With HSE06 on r2SCAN geometries, we obtain for an O atom (bonded to 2 Ga and 1 Zn; 3.06 Å from the defect) at an O vacancy holding one H (charge +1; as H on metal; the missing O was bonded to 2 Ga and 1 Zn; nearest metals Ga at 2.0 Å, Ga at 2.0 Å, Zn at 2.6 Å, Ga at 3.1 Å and Ga at 3.3 Å) in Ga-Zn-O in the amorphous phase (Ga:Zn at. ratio 5:1) (remark: such values missed their lab check; a learned potential made the glass) a quadrupole coupling C_Q of ¹⁷O of 6.57 MHz.

Calculations on a neutral Bi atom on Ge's site in Cl-covered Ge(001)-2×1 (1.28 nm² cell) with rev-vdW-DF2//r2SCAN+rVV10 (remark: r2SCAN+rVV10 missed its lab check) yield a segregation energy from the ninth atomic layer to the top atomic layer, with that site's Cl gone to the gas as ½ Cl2 (negative if favourable) of -0.29 eV.

Calculations on a Ga atom (bonded to 5 O; to 4 O without the defect; 2.80 Å from the defect) at an O vacancy holding two H (charge 0; as two H on metals; the missing O was bonded to 2 In and 2 Ga; nearest metals In at 1.9 Å, Ga at 2.1 Å, In at 2.1 Å, Ga at 2.9 Å and Ga at 3.4 Å) in In-Ga-O in the amorphous phase (In:Ga at. ratio 2:1) with r2SCAN meta-GGA (remark: not checked against measurements; a learned potential made the glass; includes a lasting rearrangement of the glass; with the core hole its sign may differ) yield an initial-state Ga 1s binding-energy shift (relative to its element's mean in the defect-free film) of -0.05 eV and an initial-state Ga 1s binding-energy shift (relative to the same atom without the defect) of -0.15 eV.

With HSE06 (relaxed in HSE06), we obtain for F_O in amorphous In-Ga-Zn-O (In:Ga:Zn = 2:1:1) (at an O site originally bonded to Zn at 1.91 Å, Zn at 1.95 Å, In at 2.18 Å, In at 2.28 Å) (remark: a learned potential made the glass; not checked against measurements; one site in one model) a Fermi level, counted upwards from the conduction band minimum, at which the ion takes two electrons and parts into a neutral O vacancy and a distant ion (charge +1) of 0.80 eV.

With r2SCAN meta-GGA, we obtain for interstitial iron (Fe_i) diffusion in magnesium oxide [Fm-3m] (path: the lowest for long-range travel, charge 0) (remark: not checked against measurements) a migration barrier of 0.08 eV.

Calculations on interstitial O2 in a-InGaZnO4 (cooling rate 3 K/ps) with HSE06 (relaxed in HSE06) (remark: a learned potential made the glass; not checked against measurements; it may sooner change its charge at most sites; a lower hop is often missed; one hop doesn't show how mobile it is; the sites that gave a value needn't be typical) yield a standard deviation over sites beside voids of the lowest single-hop barrier (charge 0, O2 moves to another place) of 0.79 eV.

With rev-vdW-DF2, we obtain for Rh(acac)(CO)2 adsorbed on Rh(211) precovered with 5.6 CH3 per nm² (1.78 nm² cell, acac: acetylacetonate) (remark: this method missed its lab check on clean surfaces) an adsorption energy (negative if bound) of -2.34 eV.

Calculations on gaseous ZnMe2(PMe3) (name: dimethyl(trimethylphosphine)zinc) with binary-encounter-Bethe (BEB) theory on Hartree-Fock orbitals with an ωB97M-V threshold (remark: this method missed its lab check) yield a peak total electron-impact ionization cross section of 21.1 Å².